Calculated properties

With r²SCAN, we obtain for the S–F complex (S_C–F_i) in 4H-SiC (P63mc) (4H structure, charge state +1, at the carbon site coordinated by 4 silicon atoms at 1.88 to 1.90 Å) a Bader charge of one Si atom 1.8 Å from the defect center of 2.74 e, a q_Bader(Si) averaged over 2 atoms 2.2 Å from the defect center of 2.70 e, a q_Bader(C) averaged over 4 atoms 2.6 Å from the defect center of -2.68 e, a q_Bader(Si) averaged over 2 atoms 2.8 Å from the defect center of 2.76 e, a Bader charge of one Si atom 3.0 Å from the defect center of 2.72 e and a Bader charge of one Si atom 3.2 Å from the defect center of 2.74 e. With r2SCAN+rVV10//rev-vdW-DF2, we obtain for Mo(N(CH3)2)4 adsorbed on Mo(321) precovered with 10.8 NH per nm² (1.67 nm² cell) (remark: the same calculation in rev-vdW-DF2 missed its lab check on clean surfaces) a surface binding energy of the adsorbate, Eb (negative if bound) of -0.84 eV.